Simulation summary

* Y6Cu4AgAu (space group I4/mmm): PET-MAD-S 1.6 (machine-learned potential) G$_H$ 31.91 GPa, modulus of elasticity (Hill average) 83.45 GPa, maximum zone-centre phonon frequency ω$_{max}$ of the modelled cell 164.9 cm⁻¹, energy relative to the composition-weighted average of Y$_3$Cu$_2$Au and Y$_3$Cu$_2$Ag in their P4/mmm forms -2.303 meV atom⁻¹, Hill-averaged Poisson ratio 0.308, polycrystalline P-wave velocity 4.061 km s⁻¹
* AgAu$_2$CaIn$_3$Y$_2$ (space group Imm2): PET-MAD-S 1.6 (machine-learned potential) G$_H$ 29.04 GPa, modulus of elasticity (Hill average) 76.32 GPa, Hill-averaged Poisson ratio 0.314, polycrystalline P-wave velocity 3.549 km s⁻¹, aggregate shear-wave velocity V$_S$ 1.848 km s⁻¹, elastic Debye temperature θ$_D$ 216.2 K
* GeI$_3$In (space group Cmcm): MACE-MPA-0 (machine-learned potential) G$_H$ 7.05 GPa, modulus of elasticity (Hill average) 18.87 GPa, Hill-averaged Poisson ratio 0.339, polycrystalline P-wave velocity 2.405 km s⁻¹, aggregate shear-wave velocity V$_S$ 1.188 km s⁻¹, elastic Debye temperature θ$_D$ 118.3 K
* Ag7Zn2Ga2 (space group Imm2): PET-OMAD-S (machine-learned potential) (remark: doubtful: it relaxed to a cell whose proportions differ from the given one's by over 8%) G$_H$ 18.65 GPa, modulus of elasticity (Hill average) 52.62 GPa, Hill-averaged Poisson ratio 0.410, polycrystalline P-wave velocity 3.593 km s⁻¹, aggregate shear-wave velocity V$_S$ 1.401 km s⁻¹, elastic Debye temperature θ$_D$ 186.5 K
* Pd6AuSn (space group P-6m2): PET-MAD-S 1.6 (machine-learned potential) G$_H$ 45.90 GPa, modulus of elasticity (Hill average) 125.5 GPa, stiffness matrix element C11 225.4 GPa, stiffness matrix element C12 131.2 GPa, stiffness matrix element C13 113.3 GPa, stiffness matrix element C33 246.9 GPa
* BiIn$_2$SSe$_3$ (space group C2/m): SevenNet-0 (machine-learned potential) G$_H$ 8.26 GPa, modulus of elasticity (Hill average) 23.35 GPa, maximum zone-centre phonon frequency ω$_{max}$ of the modelled cell 210.1 cm⁻¹, Hill-averaged Poisson ratio 0.413, polycrystalline P-wave velocity 3.131 km s⁻¹, aggregate shear-wave velocity V$_S$ 1.202 km s⁻¹
* AsSb$_2$Te$_6$Tl$_3$ (space group C2/m): SevenNet-l3i5 (machine-learned potential) G$_H$ 11.87 GPa, modulus of elasticity (Hill average) 31.25 GPa, maximum zone-centre phonon frequency ω$_{max}$ of the modelled cell 135.8 cm⁻¹, energy relative to the composition-weighted average of TlAsTe$_2$ and TlSbTe$_2$ in their R$\bar{3}$m forms 6.077 meV atom⁻¹, Hill-averaged Poisson ratio 0.317, polycrystalline P-wave velocity 2.522 km s⁻¹
* FePt6 (space group Immm): EAM (force field) G$_H$ 68.54 GPa, modulus of elasticity (Hill average) 189.9 GPa, maximum zone-centre phonon frequency ω$_{max}$ of the modelled cell 203.2 cm⁻¹, Hill-averaged Poisson ratio 0.385, polycrystalline P-wave velocity 4.261 km s⁻¹, aggregate shear-wave velocity V$_S$ 1.842 km s⁻¹
* CCdN$_2$ (space group C2/m): PBEsol G$_H$ 24.26 GPa, modulus of elasticity (Hill average) 67.24 GPa, Hill-averaged Poisson ratio 0.386, polycrystalline P-wave velocity 5.202 km s⁻¹, aggregate shear-wave velocity V$_S$ 2.241 km s⁻¹, elastic Debye temperature θ$_D$ 319.8 K
* Al$_4$InN$_8$Ti$_3$ (space group P3m1): PET-OMat-S (machine-learned potential) G$_H$ 76.60 GPa, modulus of elasticity (Hill average) 199.6 GPa, stiffness matrix element C11 274.9 GPa, stiffness matrix element C12 111.9 GPa, stiffness matrix element C13 109.9 GPa, stiffness matrix element C33 306.5 GPa
* KNa$_3$O$_2$ (space group Imma): MACE-MPA-0 (machine-learned potential) G$_H$ 15.61 GPa, modulus of elasticity (Hill average) 39.94 GPa, maximum zone-centre phonon frequency ω$_{max}$ of the modelled cell 344.1 cm⁻¹, energy relative to the composition-weighted average of K$_2$O and Na$_2$O in their P42/mnm forms 19.64 meV atom⁻¹, Hill-averaged Poisson ratio 0.279, polycrystalline P-wave velocity 5.031 km s⁻¹
* Zr3Fe2Au (space group P4/mmm): EAM (force field) G$_H$ 40.11 GPa, modulus of elasticity (Hill average) 109.5 GPa, stiffness matrix element C11 183.6 GPa, stiffness matrix element C12 108.6 GPa, stiffness matrix element C13 124.5 GPa, stiffness matrix element C33 145.7 GPa
* CuSTeY (space group P2$_1$/c): HSE06 G$_H$ 26.80 GPa, modulus of elasticity (Hill average) 70.79 GPa, Hill-averaged Poisson ratio 0.321, polycrystalline P-wave velocity 4.118 km s⁻¹, aggregate shear-wave velocity V$_S$ 2.115 km s⁻¹, elastic Debye temperature θ$_D$ 253.1 K
* half-Heusler TiNiGe (space group F-43m): HISS G$_H$ 100.3 GPa, modulus of elasticity (Hill average) 252.6 GPa, stiffness matrix element C11 284.7 GPa, stiffness matrix element C12 120.6 GPa, stiffness matrix element C44 114.7 GPa, Hill-averaged Poisson ratio 0.260
* As$_6$LaY$_5$ (space group C2/m): SevenNet-0 (machine-learned potential) G$_H$ 33.16 GPa, modulus of elasticity (Hill average) 86.17 GPa, Hill-averaged Poisson ratio 0.299, polycrystalline P-wave velocity 4.558 km s⁻¹, aggregate shear-wave velocity V$_S$ 2.440 km s⁻¹, elastic Debye temperature θ$_D$ 275.1 K
* Au$_2$BaS$_3$SeSi (space group P1): PBEsol G$_H$ 11.25 GPa, modulus of elasticity (Hill average) 30.45 GPa, Hill-averaged Poisson ratio 0.354
* S$_3$ScZr (space group P$\bar{6}$c2): SevenNet-0 (machine-learned potential) G$_H$ 25.72 GPa, modulus of elasticity (Hill average) 61.78 GPa, stiffness matrix element C11 57.63 GPa, stiffness matrix element C12 19.70 GPa, stiffness matrix element C13 13.56 GPa, stiffness matrix element C33 109.8 GPa
* Li2BaCd2Ge2 (space group R-3m): PET-MAD-S 1.6 (machine-learned potential) G$_H$ 31.60 GPa, modulus of elasticity (Hill average) 74.42 GPa, stiffness matrix element C11 105.4 GPa, stiffness matrix element C12 22.79 GPa, stiffness matrix element C13 9.52 GPa, stiffness matrix element C33 65.03 GPa
* As$_4$SSc$_6$Te (space group C2/m): PET-MAD-S 1.6 (machine-learned potential) G$_H$ 57.17 GPa, modulus of elasticity (Hill average) 138.5 GPa, maximum zone-centre phonon frequency ω$_{max}$ of the modelled cell 293.6 cm⁻¹, energy relative to the composition-weighted average of Sc$_3$As$_2$S and Sc$_3$As$_2$Te in their Immm forms 4.832 meV atom⁻¹, Hill-averaged Poisson ratio 0.211, polycrystalline P-wave velocity 5.680 km s⁻¹
* SrGe2 (space group R-3m): PET-OMAD-S (machine-learned potential) G$_H$ 33.87 GPa, modulus of elasticity (Hill average) 81.80 GPa, stiffness matrix element C11 94.69 GPa, stiffness matrix element C12 25.44 GPa, stiffness matrix element C13 25.78 GPa, stiffness matrix element C33 77.74 GPa
* Ge$_3$Mo$_2$Si (space group Cm): MACE-MPA-0 (machine-learned potential) G$_H$ 132.6 GPa, modulus of elasticity (Hill average) 314.0 GPa, Hill-averaged Poisson ratio 0.184, polycrystalline P-wave velocity 6.528 km s⁻¹, aggregate shear-wave velocity V$_S$ 4.063 km s⁻¹, elastic Debye temperature θ$_D$ 539.5 K
* RhCo2Ni2Al5 (space group P4/mmm): MACE-MPA-0 (machine-learned potential) G$_H$ 93.84 GPa, modulus of elasticity (Hill average) 240.5 GPa, stiffness matrix element C11 274.9 GPa, stiffness matrix element C12 139.7 GPa, stiffness matrix element C13 141.1 GPa, stiffness matrix element C33 258.7 GPa
* AuBiInNi$_3$ (space group P3m1): SevenNet-0 (machine-learned potential) G$_H$ 11.62 GPa, modulus of elasticity (Hill average) 33.77 GPa, stiffness matrix element C11 141.2 GPa, stiffness matrix element C12 120.4 GPa, stiffness matrix element C13 99.14 GPa, stiffness matrix element C33 168.3 GPa
* BaGaZn (space group P6$_3$/mmc): PET-OMat-S (machine-learned potential) G$_H$ 12.05 GPa, modulus of elasticity (Hill average) 32.10 GPa, stiffness matrix element C11 53.17 GPa, stiffness matrix element C12 30.74 GPa, stiffness matrix element C13 22.22 GPa, stiffness matrix element C33 37.45 GPa